crystal & symmetry & functional & result \\
\hline
CdPt$_3$ & Cmmm, orthorhombic & r2SCAN & Fermi-level DOS projected onto Pt 5d orbitals (per eV per Pt atom) 0.95; Fermi-level DOS projected onto Cd 4d orbitals (per eV per Cd atom) 0.008 \\
Mg4Ru2GeSi & P-6m2 & r2SCAN & Fermi-level DOS projected onto Ru 4d orbitals (per eV per Ru atom) 0.90; Fermi-level DOS projected onto Ge 4s orbitals (per eV per Ge atom) 0.047; Fermi-level DOS projected onto Ge 4p orbitals (per eV per Ge atom) 0.63; Fermi-level DOS projected onto Si 3p orbitals (per eV per Si atom) 0.64 \\
Sc8IrGa3 & P63mc & r2SCAN & Fermi-level DOS projected onto Sc 3d orbitals (per eV per Sc atom) 0.13; Fermi-level DOS projected onto Ir 5d orbitals (per eV per Ir atom) 0.024; Fermi-level DOS projected onto Ga 4s orbitals (per eV per Ga atom) 0.003; Fermi-level DOS projected onto Ga 4p orbitals (per eV per Ga atom) 0.038 \\
CaCu$_2$Mg & Pnma, orthorhombic & r2SCAN & Fermi-level DOS projected onto Ca 3d orbitals (per eV per Ca atom) 0.43; Fermi-level DOS projected onto Cu 3d orbitals (per eV per Cu atom) 0.062 \\